At the PBEsol level, fluorite-type BaBr2 (Fm-3m) shows a lowest optical phonon at the zone centre (negative if imaginary) of 98.07 cm⁻¹, a mean lattice thermal conductivity at 300 K of 1.945 W/(m K) and a mean lattice thermal conductivity at 300 K with a single isotope of each element of 1.951 W/(m K).

According to SevenNet-0+D3(BJ) (machine-learned potential), 3R-molybdenum disulfide (R3m) has a lowest optical phonon at the zone centre (negative if imaginary) of 232.7 cm⁻¹.

According to PBEsol, trigonal Cu2ZrP2 (P-3m1) (at the lattice parameters of Cu2ZrAs2) has a lowest optical phonon at the zone centre (negative if imaginary) of 87.20 cm⁻¹.

According to SevenNet-0 (machine-learned potential), trigonal RuPt2 (P-3m1) has a lowest optical phonon at the zone centre (negative if imaginary) of 49.72 cm⁻¹.

At the PET-OMat-S (machine-learned potential) level, Sb3GaN2As2 (Cmm2) (on the lattice of In3GaN2As2) shows a lowest optical phonon at the zone centre (negative if imaginary) of -129.9 cm⁻¹.

According to PBEsol, Zn5S3SeTe (R3m) (-1.5% biaxial strain in the (10-10) plane) has a lowest optical phonon at the zone centre (negative if imaginary) of 32.69 cm⁻¹.

According to PBEsol, MgCdSi2P4 (I-4) (-2.4% biaxial strain in the (001) plane) has a lowest optical phonon at the zone centre (negative if imaginary) of 78.70 cm⁻¹.

According to MACE-MPA-0 (machine-learned potential), BaBe2Sb2 (I4/mmm) has a lowest optical phonon at the zone centre (negative if imaginary) of 43.20 cm⁻¹.

At the vdW-DF3-opt1 level, tetragonal germanium disulfide (I4_1/amd) shows a lowest optical phonon at the zone centre (negative if imaginary) of -213.5 cm⁻¹.

At the HSE06 level, orthorhombic Hf2Ni2Sn (Cmmm) shows a lowest optical phonon at the zone centre (negative if imaginary) of 86.35 cm⁻¹.

According to WC, tetragonal CsInSe2 (I-4m2) (at the lattice parameters of CsInTe2) has a lowest optical phonon at the zone centre (negative if imaginary) of 28.88 cm⁻¹.

At the r2SCAN level, rhombohedral NbB3 (R-3m) shows a lowest optical phonon at the zone centre (negative if imaginary) of 211.9 cm⁻¹.

At the PET-MAD-S 1.6 (machine-learned potential) level, tetragonal ZrNbSb (I4/mmm) ((100) in-plane biaxial strain of +2%, no out-of-plane cell relaxation) shows a lowest optical phonon at the zone centre (negative if imaginary) of 75.62 cm⁻¹.

According to PET-OMat-S (machine-learned potential), tetragonal SrPbWMoO8 (I-4) (at the lattice parameters of BaSrWMoO8) has a lowest optical phonon at the zone centre (negative if imaginary) of 24.72 cm⁻¹.

According to HSE06, CrB-type nickel monoboride (-3% [010] uniaxial strain) has a lowest optical phonon at the zone centre (negative if imaginary) of 211.7 cm⁻¹.

At the r²SCAN+D3(BJ) level, trigonal Zr3S2Se4 (P-3m1) (at the lattice parameters of Pt3S2Se4) shows a lowest optical phonon at the zone centre (negative if imaginary) of 52.72 cm⁻¹.

According to SevenNet-0 (machine-learned potential), Fe4Ir (I4/m) (+3% uniaxial strain along [110]) has a lowest optical phonon at the zone centre (negative if imaginary) of 112.7 cm⁻¹.

According to r²SCAN+rVV10, TaGa2F8 (C2/m) has a lowest optical phonon at the zone centre (negative if imaginary) of -71.90 cm⁻¹.

According to r2SCAN, rhombohedral ditungsten carbide (R-3m) has a lowest optical phonon at the zone centre (negative if imaginary) of 110.1 cm⁻¹, a resistivity from phonons at 300 K (in the basal plane) of 12.69 μΩ cm, a resistivity from phonons at 300 K (along c) of 18.34 μΩ cm, an electron-phonon coupling constant λ of 0.536 and an electrons' mean free path at 300 K of 6.318 nm. In experiments on W2C (L'3 type, hexagonal, P63/mmc), the resistivity is 80 μΩ cm. In experiments on W2C (β), the resistivity is 81 μΩ cm (293 K).

According to PET-MAD-S 1.6 (machine-learned potential), tetragonal GaAl4P2As3 (I-4m2) has a lowest optical phonon at the zone centre (negative if imaginary) of 75.74 cm⁻¹.

According to WC, 3R-copper indium oxide (sheared by +1.2% between the [0001] and [1-100] axes) has a lowest optical phonon at the zone centre (negative if imaginary) of 117.3 cm⁻¹.

At the Stillinger-Weber (force field) level, hexagonal Hg2SSe (P6_3mc) shows a lowest optical phonon at the zone centre (negative if imaginary) of 32.80 cm⁻¹.

According to PBEsol, triclinic Bi4O7 (P-1) (-1.5% equibiaxial strain in (100)) has a lowest optical phonon at the zone centre (negative if imaginary) of 48.82 cm⁻¹.

At the PBEsol level, BaSrMgWO6 (F-43m) shows a lowest optical phonon at the zone centre (negative if imaginary) of -61.05 cm⁻¹.